Q: What does r2SCAN give for a neutral N vacancy in hexagonal AlN2Sc3 [#194] (cell size N_atoms = 48)?
A: The density of states within about 0.4 eV of the Fermi level is 0.371 states/eV per atom.